Calculated properties

According to r2SCAN, the (112̄0) surface of SnCd₂Pb₂Se₅ (space group R3̄m, rhombohedral) (8.4 Å slab) has a VBM depth below vacuum of 4.8 eV.

At the r2SCAN level, the (101̄0) surface of Fe₆Ge₂P (space group P6̄2m, hexagonal) (21.8 Å slab) shows a mean nearest-neighbour distance of 2.340 Å, a slab thickness d between the centres of the outermost atoms of 20.83 Å and a shortest interatomic distance d_min of 2.206 Å.

According to TM, a neutral S vacancy (site 2 of 2) in Zr2S3 (space group C2/m) (30-atom cell) has an average DOS within approximately ±0.4 eV of the Fermi level of 0.403 states/eV per atom.

At the PBEsol+DMFT level, Ni₃Fe (space group Fmmm, orthorhombic) shows a calculated energy gap of 0.0 eV.